First-principles data

gaseous RuF4, name: ruthenium tetrafluoride by binary-encounter-Bethe (BEB) theory on G0W0 levels//ωB97X-D3(BJ) (remark: not checked against measurements) → Maxwellian-averaged ionization rate coefficient at an electron temperature of 2 eV 3.3e-17 m³/s, Maxwellian-averaged ionization rate coefficient at an electron temperature of 3 eV 5.2e-16 m³/s, Maxwellian-averaged ionization rate coefficient at an electron temperature of 5 eV 5.5e-15 m³/s, Maxwellian-averaged ionization rate coefficient at an electron temperature of 10 eV 4.1e-14 m³/s
Ir(100) with adsorbed CHCHCCO by rev-vdW-DF2 (remark: this method missed its lab check) → formation energy referenced to gas-phase CH4, H2O and H2 3.73 eV